DFT results

r²SCAN run on Y2Mn3Ni (P63/mmc) finished: largest atomic moment = 3.74 μB, magnetisation = 0.32 T, size of the spin polarisation at Fermi level = 23 %, lead of parallel spins over the best other order = -86 meV per magnetic atom
r²SCAN run on La3Au5Si2 (C2/m), no spin finished: density = 10.44 g/cm³, cohesive energy = 4.65 eV/atom, states at Fermi level = 0.661 per eV per atom
r²SCAN run on Mn3Pd (P63/mmc) finished: magnetic moment = 0.92 μB per atom
vdW-DF-cx run on GeReTeS2 (P21/c) finished: magnetic moment = 0.00 μB per atom
r2SCAN+rVV10 run on K4Mg2OsTaO6F6 (P4/nmm) finished: magnetic moment = 0.00 μB per atom
r2SCAN+rVV10 run on Cs2Ba3Bi4 (P21/c) finished: density = 6.21 g/cm³, energy above competing phases = 24 meV/atom, cohesive energy = 2.95 eV/atom
r²SCAN run on Fe3Co2Be (P4/mmm) finished: density = 7.48 g/cm³, energy above competing phases = 83 meV/atom, cohesive energy = 4.67 eV/atom, states at Fermi level = 0.45 per eV per atom
r2SCAN+rVV10 run on NiCoTe3 (Imma) finished: density = 7.58 g/cm³, energy above competing phases = 11 meV/atom, cohesive energy = 3.69 eV/atom, states at Fermi level = 0.40 per eV per atom
r2SCAN+rVV10 run on BaIn2BiSb (P2/m) finished: shear modulus = 20 GPa, Young's modulus = 50 GPa
r²SCAN run on MoCrB4 (R-3m) finished: largest atomic moment = 2.16 μB, magnetisation = 0.00 T, size of the spin polarisation at Fermi level = 0.00 %, lead of parallel spins over the best other order = -13 meV per magnetic atom
r2SCAN+U run on RuMoF6 (Imma) finished: largest atomic moment = 1.72 μB, magnetisation = 0.00 T, lead of parallel spins over the best other order = -4.8 meV per magnetic atom
r2SCAN+rVV10 run on SnMoN (Pmc21) finished: formation energy = -0.31 eV per atom